Computed values

When the reaction O-Y(MeCp)2* + H2O → O-Y(MeCp)(OH)* + MeCpH (co-reactant's ligand exchange; following O-H* + Y(MeCp)3 → O-Y(MeCp)2* + MeCpH; the grafted Y is bonded to one O and one OH of the surface) on hydroxylated α-cristobalite SiO2(101) (single silanols, 4.9 OH/nm²) (lateral cell size 1.63 nm²) is calculated with transition-state theory on rev-vdW-DF2//r2SCAN+rVV10 (remark: r2SCAN+rVV10 missed its lab check on barriers; the products lie above the transition state), the log10 of the barrier-crossing rate in s⁻¹ per vacant site from the gas phase at 200 °C and 1 Torr is 5.1, the log10 of the barrier-crossing rate in s⁻¹ per vacant site from the gas phase at 300 °C and 1 Torr is 4.6, the log10 of the barrier-crossing rate in s⁻¹ per vacant site from the gas phase at 400 °C and 1 Torr is 4.2, the log10 of the first-order rate constant in s⁻¹ for barrier crossing from the adsorbed state at 100 °C is 4.3, the log10 of the first-order rate constant in s⁻¹ for barrier crossing from the adsorbed state at 200 °C is 6.0 and the log10 of the first-order rate constant in s⁻¹ for barrier crossing from the adsorbed state at 300 °C is 7.0.